cubic BaZrO3, Br atom occupying an O lattice site (Br_O), 1 of 24 replaced; DFT (r2SCAN); average nearest-neighbor distance at the 2-coordinate dopant site 2.519 Å; ΔV_atom/V_atom 3.318 %
Sr2SnO4 (space group P42/ncm, No. 138), Si atom occupying an O lattice site (Si_O) (site 1 of 3), 1 of 16 replaced; DFT (r2SCAN); average nearest-neighbor distance at the 2-coordinate dopant site 2.166 Å; ΔV_atom/V_atom 11.15 %
β-Mn-type Mo3Al2C, W atom occupying a Mo lattice site (W_Mo), 1 of 12 replaced; DFT (r2SCAN) (remark: doubtful: the cell may not be fully relaxed); average nearest-neighbor distance at the 2-coordinate dopant site 2.157 Å
ordered Ba0.5Ca0.5HfO3 (space group Imm2, No. 44), Cl atom occupying an O lattice site (Cl_O) (site 2 of 3), 1 of 18 replaced; DFT (r2SCAN); average nearest-neighbor distance at the 2-coordinate dopant site 2.503 Å; ΔV_atom/V_atom 3.676 %
Ba2ZrSnO6 (space group Fm-3m, No. 225), P atom occupying an O lattice site (P_O), 1 of 24 replaced; DFT (r2SCAN); average nearest-neighbor distance at the 2-coordinate dopant site 2.362 Å; ΔV_atom/V_atom 3.824 %
cubic Cu3N, As atom occupying a Cu lattice site (As_Cu), with 16.7% arsenic; DFT (r2SCAN); average nearest-neighbor distance at the 2-coordinate dopant site 2.485 Å; ΔV_atom/V_atom 6.024 %
double perovskite Sr2CoNbO6 (space group Fm-3m, No. 225), Cl atom occupying an O lattice site (Cl_O), 1 of 24 replaced; DFT (r2SCAN); average nearest-neighbor distance at the 2-coordinate dopant site 2.359 Å; ΔV_atom/V_atom 9.528 %
CuBSSe (space group I212121), Br substituting for S, 1 in 8; DFT (r2SCAN) (remark: doubtful: the result may have an error that comes from the set-up or the analysis); average nearest-neighbor distance at the 2-coordinate dopant site 2.291 Å